DFT results

At the PBEsol+D3 level, Bi3SbS4Te2 (Cm) (remark: doubtful: it includes the strain energy of another functional's geometry) shows a formation energy per atom of -0.32 eV/atom.